compound; space group; case; method; remark; ionization potential (IP) [eV]; measured
2H-WTe₂; P6₃/mmc, no. 194; atomically thin sheet, layer count 1; LDA; -; 4.78; -
Al2 Ga1 In3 Se4 Te2; -; atomically thin sheet; PBEsol; -; 5.55; -
LiAsSe2; Cc; (010) surface, 10.8 Å film; PBE; -; 5.08; -
NaSb; P21/c; (001) surface, 16.4 Å film; LDA; -; 3.63; -
O2 Sn1(100) slab; I4/m, no. 87; film thickness 16.2 Å; r2SCAN; -; 7.46; O2 Sn1 (P42/mnm): ionisation energy 7.9 eV
ordered NiCl₁.₅Br₀.₅; C2/m, no. 12; atomically thin sheet, 2L; rev-vdW-DF2; -; 6.35; -
TlI; Fm-3m; (001) surface, 10.7 Å film; SCAN; -; 5.68; TlI (Cmcm): ionisation energy 5.6 eV (photoelectric emission)
beta-Ga2Se3; Cc; (010) surface, 11.7 Å film; PBEsol; -; 5.40; -
Pb4 S3 Sn1 Te2(010) slab; I4mm, no. 107; film thickness 12.5 Å; optB88-vdW; -; 4.03; -
Cl1 Na1; -; slab model of the (110) surface, ca. 8 Å thick, outermost sodium exchanged for potassium; LAK; -; 5.99; -
monoclinic LiBO₂(010) slab; -; film thickness 8.7 Å; LAK; -; 6.78; -
GeSe; -; S substituting for Se in a sheet, 1 in 18; PBE; -; 4.52; -
Mo2 S1 Se6 Te1 W2; -; atomically thin sheet; r2SCAN+rVV10; doubtful; 5.43; -
Se1 Zn1; -; slab model of the (110) surface, ca. 12 Å thick, outermost selenium exchanged for sulfur; WC; -; 5.62; -
c-BN(110) slab; -; film thickness 5.1 Å; LAK; -; 6.77; -
corundum-type In2O3; R-3c; (0001) surface, 7.3 Å film; PBE; -; 6.86; In2O3 (Ia-3): ionisation energy 8.15 eV
Cl1 Cu1; P4₂/ncm, no. 138; atomically thin sheet, layer count 1; LDA; -; 6.12; -
Cd1 Hg1 S1 Se1(112̄0) slab; P3m1, no. 156; film thickness 8.6 Å; HSE06+D3(BJ); -; 6.40; -
1T-PtSe₂; P3̄m1, no. 164; atomically thin sheet, 2L; PBE; -; 4.80; -
F1 N1 Sr1 Zn1(100) slab; P4/nmm, no. 129; film thickness 7.3 Å; HSE06@PBE; -; 5.42; -
Ge4 S2 Se1 Te1; -; atomically thin sheet; WC; doubtful; 4.33; -
Bi3 Sb1 Te6; Cm, no. 8; atomically thin sheet, 3L; PBEsol+D3; doubtful; 4.87; -
3R-MoSe₂; -; atomically thin sheet, 3L; LDA; doubtful; 5.25; -
ordered Ga₀.₅Al₀.₅N(010) slab; Cm, no. 8; film thickness 7.9 Å; PBEsol; -; 5.79; -
Cd1 Se3 Zn2(101̄0) slab; P6₃mc, no. 186; film thickness 3.5 Å; PBE; -; 5.45; -
ordered WSe₁.₅S₀.₅; Cm, no. 8; atomically thin sheet, layer count 1; LDA; -; 5.68; -
wurtzite BeO(101̄0) slab; -; film thickness 14.0 Å; PBE; -; 6.84; -
diamond cubic Si; Fd-3m; (111) surface, 12.6 Å film, hydrogen-capped; r2SCAN; -; 4.93; -
Mg1 O3 Si1(001) slab; C2/m, no. 12; film thickness 16.7 Å; PBE; -; 6.03; -
LiBiCl2Br2; Cmmm; sheet, 1 layer; r2SCAN+rVV10; -; 6.94; -
rock-salt KF(001) slab; -; film thickness 13.6 Å; r2SCAN; -; 6.35; KF (Fm-3m): ionisation energy 10.44 eV (photoelectric threshold)
rock-salt PbSe; Fm-3m; (110) surface, 13.2 Å film; r2SCAN+rVV10; -; 4.77; -